Simulation summary

## Hf4CN (space group I41md)
r²SCAN results
cell volume per atom: 15.8 Å^3/atom

## RbKZnSe (space group No. 216)
SevenNet-0 (machine-learned potential) results
cell volume per atom: 33.5 Å^3/atom

## Zn₂Ge₂PAs₃ (space group No. 1), uniaxially strained by +2% along [100]
CHGNet 0.3.0 (machine-learned potential) results
cell volume per atom: 23.1 Å^3/atom

## Hf₂Ga₃Si (space group No. 70)
SevenNet-0 (machine-learned potential) results
cell volume per atom: 17.5 Å^3/atom

## Ga₅AlN₂Sb₄ (space group No. 5)
PBEsol results
cell volume per atom: 21.0 Å^3/atom

## Bi₂Pb₂O₇ (space group No. 227)
TM results
cell volume per atom: 14.9 Å^3/atom

## Hf₂Fe₃Ni₄ (space group No. 12)
PBEsol results
cell volume per atom: 12.3 Å^3/atom

## Zr3PtNiAgAl3 (space group P-6)
PBEsol results
cell volume per atom: 17.1 Å^3/atom